DFT results

An O atom (bonded to 3 Ga at 1.86 to 1.93 Å) (the higher in coupling of 2 such) in amorphous Ga-Zn mixed oxide with a molar Ga-to-Zn ratio of 5:1 (quenched structure 7, no defects) was studied in DFT (r2SCAN) (remark: such values missed their lab check; a learned potential made the glass), where its quadrupole coupling C_Q of ¹⁷O equals 4.88 MHz and its field-gradient asymmetry η equals 0.50.

An O atom (bonded to 3 In at 2.08 to 2.18 Å) in In-Ga-Zn oxide (amorphous, 3:1:1 metal atomic ratio) (quenched structure 7, no defects) was studied in DFT (r2SCAN) (remark: such values missed their lab check; a learned potential made the glass), where its quadrupole coupling C_Q of ¹⁷O equals 4.67 MHz and its field-gradient asymmetry η equals 0.63.

Within HSE06 on r2SCAN geometries, an O atom (bonded to 3 Ga; 2.99 Å from the defect) at interstitial H (charge +1; as a hydroxyl; nearest metals Ga at 2.3 Å, In at 2.7 Å, Ga at 3.1 Å, In at 3.3 Å and Ga at 3.3 Å) in amorphous In-Ga mixed oxide with a molar In-to-Ga ratio of 1:2 (remark: such values missed their lab check; a learned potential made the glass) is found to have a quadrupole coupling C_Q of ¹⁷O of 5.89 MHz.

An O atom (bonded to 1 In and 3 Zn; 3.44 Å from the defect) at interstitial H (charge -1; as H on metal; nearest metals Zn at 1.7 Å, Zn at 1.7 Å, Ga at 2.9 Å, Zn at 3.1 Å and Ga at 3.4 Å) in In-Ga-Zn oxide (amorphous, 1:3:6 metal atomic ratio) was studied in HSE06 on r2SCAN geometries (remark: such values missed their lab check; a learned potential made the glass; usually not the lowest form at this charge; the sign means little, as η is near 1), where its quadrupole coupling C_Q of ¹⁷O equals -1.66 MHz.

Within LAK on r2SCAN geometries, an O atom (bonded to 3 Ga; 1.64 Å from the defect) at interstitial H (charge -1; as a hydroxyl; nearest metals Zn at 2.3 Å, Ga at 2.4 Å, Ga at 2.5 Å, Ga at 2.7 Å and Ga at 2.8 Å) in amorphous Ga-Zn mixed oxide with a molar Ga-to-Zn ratio of 2:1 (remark: such values missed their lab check; a learned potential made the glass; metals trap two of the electrons; includes a lasting rearrangement of the glass) is found to have a quadrupole coupling C_Q of ¹⁷O of 4.35 MHz.

An O atom (bonded to 1 In and 2 Ga; 2.49 Å from the defect) at an O vacancy (charge +2; the missing O was bonded to 2 In and 2 Ga; nearest metals Ga at 2.3 Å, In at 2.3 Å, Ga at 2.4 Å, In at 2.6 Å and Ga at 3.4 Å) in amorphous In-Ga mixed oxide with a molar In-to-Ga ratio of 3:1 was studied in LAK on r2SCAN geometries (remark: such values missed their lab check; a learned potential made the glass; includes a lasting rearrangement of the glass; the sign means little, as η is near 1), where its quadrupole coupling C_Q of ¹⁷O equals -3.89 MHz.

An O atom (bonded to 1 Ga and 2 Zn at 1.84 to 2.02 Å) in amorphous In-Ga-Zn oxide (In:Ga:Zn = 1:4:1) (defect-free, quenched sample 3) was studied in HSE06 on r2SCAN geometries (remark: such values missed their lab check; a learned potential made the glass), where its quadrupole coupling C_Q of ¹⁷O equals 3.51 MHz.

An O atom (bonded to 1 In and 3 Zn; 3.74 Å from the defect) at an O vacancy (charge 0; the missing O was bonded to 2 In and 2 Zn; nearest metals In at 1.7 Å, Zn at 1.9 Å, Zn at 2.1 Å, In at 2.9 Å and Zn at 3.2 Å) in amorphous In-Zn mixed oxide with a molar In-to-Zn ratio of 1:5 was studied in HSE06 on r2SCAN geometries (remark: such values missed their lab check; a learned potential made the glass; it may ionize in a larger cell), where its quadrupole coupling C_Q of ¹⁷O equals 2.67 MHz.